transition-state theory on rev-vdW-DF2//r2SCAN+rVV10 (no better than guessing on published processes) predicts that the initial uptake of tricarbonyl(trimethylenemethane)ruthenium after the inhibitor trimethoxy(propyl)silane (100 Pa; a layer with a one-molecule gap in each cell wherever it stays) on WO3 (amorphous, OH: 4.1 nm⁻², W native oxide model) vs SiO2 (amorphous, OH: 4.1 nm⁻²) (partial pressure of the precursor: 10 Pa) (remark: this method missed its lab check on sticking probabilities; first steps on ideal surfaces, not a film's selectivity; one patch of a glass that a learned potential made; the limits are for a further step that takes 1 s or no time; the reference surface relaxed to a lower form; the slab has a lower form; this approach missed its lab check on selectivity; uptake on oxidised W is rough) has a lower limit of log10 of the uptake rate on oxidised W over that on SiO2 at 150 °C of -6.6, a lower limit of log10 of the uptake rate on oxidised W over that on SiO2 at 250 °C of -7.9, a lower limit of log10 of the uptake rate on oxidised W over that on SiO2 at 350 °C of -8.0, an upper estimate of the log10 relative uptake rate, surface-oxidized W versus SiO2, at 150 °C of 0.9, an upper estimate of the log10 relative uptake rate, surface-oxidized W versus SiO2, at 250 °C of 3.0 and an upper estimate of the log10 relative uptake rate, surface-oxidized W versus SiO2, at 350 °C of 4.7.